Calculated properties

Compound & Symmetry & System & Functional & Remark & Result \\
\hline
zinc blende GaN with Sr on 16.7% of the cation sites and Sn on 16.7% of the cation sites & - & stress-free, one quasi-random Ga32Sr8Sn8N48 cell & r2SCAN+rVV10 & not checked against measurements & ΔE vs. wurtzite (B4) 30.4 meV per formula unit \\
amorphous SiO2 with one OH group to six Si (modelled as Si36O75H6) & - & reaction Si-OH + CH3OH → Si-OCH3 + H2O of one molecule with one Si-OH bond, at one 1.61 Å bond picked as typical, with the attacked Si bonded to 4 O, and the leaving O to 1 H and 1 Si at an angle of 127° to the bond & r2SCAN on r2SCAN+rVV10 geometries & the same calculation in r2SCAN+rVV10 missed its lab check on reaction energies; the glass is a bond-switching model & reaction energy (relative to the gas-phase molecule and pristine glass, by-product in the gas phase, negative if exothermic) 0.34 eV \\
the aqueous cleavage of the Si-N bond of Si(OSiH3)(NH2)2-NHSiH3 (a cluster model of silicon oxynitride) by water (helped by NH3) & - & 3 further explicit waters, etchant at 1 mol/L, associative path & r2SCAN-D4/SMD//B3LYP-D4 & this method missed its lab check; in ωB97M-V/SMD it lies below a neighboring minimum, so is no barrier from that side & ΔG of TS2 vs. separated reactants (H transfer, 25 °C) 31.6 kJ mol⁻¹; relative Gibbs energy of the third transition state (hydrogen transfer, 25 °C, separated reactants = 0) 27.4 kJ mol⁻¹; ΔG(TS5) vs. separated reactants (H transfer, 25 °C) 23.6 kJ mol⁻¹ \\
silicon carbide & P63mc, No. 186 & Cl_C at the Si-core 90° Shockley partial in the basal plane, 4H polytype, Burgers vector 1/3⟨1-100⟩, line along ⟨11-20⟩, glide plane (0001), core structure: glide set, with the single-period reconstruction, one defect per 12.3 Å of line & HSE06 on r2SCAN geometries & not checked against measurements; an electronic state is unsure & lowest-formation-energy charge state in the dislocation core, EF at midgap 1 e; most stable charge state in the bulk with the Fermi level at mid-gap 3 e; (+3/+1) transition level above the bulk valence band maximum for the defect at the dislocation core 1.42 eV; ε(+3/+2) − E_VBM in the bulk 1.85 eV; ε(+2/+1) − E_VBM in the bulk 2.23 eV; ε(+1/0) − E_VBM in the bulk 2.52 eV \\
clean W(110) surface after addition of 1.2 H/nm² & - & recoil ejection of H from the surface, kick along the outward normal to the H atom, which has 3 H-W bonds to the surface and is outermost, 0.85 nm² cell at 0 K, one trajectory after a recoil of 3.276 eV & r2SCAN molecular dynamics & - & pull-back force on H at 2.21 fs 1.73 eV/Å; pull-back force on H at 4.79 fs 2.01 eV/Å; pull-back force on H at 8.27 fs 1.64 eV/Å; pull-back force on H at 12.52 fs 0.59 eV/Å; pull-back force on H at 19.65 fs 0.23 eV/Å \\
amorphous Si3N4 with 4.3 NH2 and 4.3 NH per nm² & - & band of the symmetric N-H stretch of weakly hydrogen-bonded NH2 bonded to Si (one mode per cell) at the reacting site before the step N-H* + SiMe3(NMe2) → N-SiMe3* + HNMe2, 1.2 nm² cell & r2SCAN+rVV10 & not checked against measurements; one small patch, and a learned potential made the glass & IR band intensity per simulation cell (electric field along the surface normal) 3.2 km/mol \\
Si vacancy near the Si3N4/Si(001) interface & - & 9.3 Å into the Si from interface 1, at a site bonded to 4 Si, Fermi level at the VBM of Si, against Si & r²SCAN & one site in one model; the defect moves or rebonds away from this site; not checked against measurements & formation energy, charge state -1 4.29 eV \\
amorphous mixed oxide of indium, gallium and zinc in the atomic proportions 1:3:6 & - & In atom (bonded to 5 O at 2.06 to 2.18 Å), defect-free, quenched sample 7 & r²SCAN & such values missed their lab check, which had only other elements; a learned potential made the glass; the sign means little, as η is near 1 & indium-115 quadrupolar coupling C_Q 84 MHz; quadrupolar asymmetry parameter ηQ 0.98 \\
the reaction Ir(MeCp)* + O* → Ir(cyclo[C(CH2)CHCHCHCH])* + OH* on Ir(211) & - & - & harmonic transition-state theory on r2SCAN+rVV10//rev-vdW-DF2 & the same calculation in rev-vdW-DF2 missed its lab check on barriers; an adsorbate's ring lies on the surface, and has nearly left its metal & log10(k_rev/s⁻¹) at 300 °C, per site at unit coverages -3.3 \\
P42/nmc tetragonal ZrO2 containing 6.25% yttrium and 6.25% vanadium on the metal sites & - & stress-free, one quasi-random Zr28Y2V2O64 cell & HSE & the same calculation in r2SCAN+rVV10 missed its lab check; the tetragonal cell is distorted, and is tetragonal only on average & mean static relative permittivity at constant strain 38.4; minimum principal static dielectric constant (clamped, constant strain) 23.7; intermediate principal component of the static permittivity tensor (clamped) 42.6; highest principal static relative permittivity at constant strain 48.8 \\
the gas-phase dissociative electron attachment e⁻ + RhCp(NH3) → Rh(NH3)⁻ (as loosely held pieces) + Cp & - & - & ωB97M-V//ωB97X-D3(BJ) & not checked against measurements & thermochemical threshold at 0 K 3.06 eV \\
interstitial V in amorphous W64B20N16 & - & relaxed from the largest voids, mean over sites & r²SCAN & this method missed its lab check; a learned potential made the glass; some hops don't start from their lowest state; single hops understate the barrier to diffusion & Em of the easiest single hop 1.89 eV; E_sol at the TS of the minimum-barrier hop (vs. bulk V) 1.40 eV \\
ZnO (P63mc) with V on 2.78% of the Zn sites (1.2×10²¹ cm⁻³) & - & periodic array of neutral dopants, at the undoped r2SCAN lattice, no spin-orbit coupling & TASK on r2SCAN geometries & not checked against measurements & computed average majority-spin in-gap impurity band energy relative to the VBM 1.60 eV; computed energy of the in-gap impurity band bottom in the majority-spin channel with respect to the valence band edge 1.59 eV; computed in-gap impurity band (IB) upper edge for majority spin (VBM = 0) 1.62 eV; fractional occupation of the majority-spin impurity band in the band gap 100 %; V character of the majority-spin in-gap impurity band 81 %; weight on the first coordination shell of V of the majority-spin impurity band (IB) within the bandgap 12 % \\
the third transition state in the aqueous cleavage of the Si-H bond of SiH(GeH3)(OH)-H (a cluster model of SiGe) by F⁻ & - & 3 further explicit waters, etchant at 1 mol/L, associative path; at this point: 2 H transfers & ωB97M-V/SMD//B3LYP-D4 & - & partial charge on the central Si from IAO population analysis 1.32 e; intrinsic atomic orbital (IAO) charge of the departing hydrogen -0.48 e \\
dimer-reconstructed Si(100)-(2×1) surface with each dimer atom capped by one Br & - & etch step (*Si)2(*SiBr)SiBr + H(g) → (*Si)(*SiBr)SiHBr + *Si• (H• breaking the Si-Si back bond), 1.18 nm² cell & transition-state theory on RPBE//r2SCAN+rVV10 & r2SCAN+rVV10 missed its lab check on barriers; semilocal DFT tends to lower or remove radicals' barriers; the saddle may be that of another motion & log10 of the rate in s⁻¹ at which a free site reacts over the barrier with the gas at 1 Torr, 25 °C 1.1; log10 of the rate in s⁻¹ at which a free site reacts over the barrier with the gas at 1 Torr, 250 °C 2.9; log10 of the rate in s⁻¹ at which a free site reacts over the barrier with the gas at 1 Torr, 600 °C 3.8 \\
SiH3SiH2SiH2(ads) on Mo3Si(110) with Si termination and a precoverage of 8.9 Si/nm² & - & 1.35 nm² cell & RPBE//rev-vdW-DF2 & the same calculation in rev-vdW-DF2 missed its lab check on clean surfaces & ΔE_form (ref. SiH4(g) and H2(g)) 0.22 eV \\